Simulation summary

Compound & Method & Remark & Breaking Si-C bond distance at the TS [angstrom] & Magnitude of the TS imaginary frequency with the slab atoms held fixed [cm⁻¹] & net atomic Bader charges summed over the adsorbate in the transition state [e] & E_ZPE(TS) − E_ZPE(IS) [eV] \\
\hline
the reaction cyclo[CH(SiI3)CHCHCHCH]* → (Cp)* + SiI3* on Si-terminated C54-TiSi2(111) & rev-vdW-DF2 & a lower path, on which other bonds change too, may exist & 2.52 & 66 & -0.85 & -0.05 \\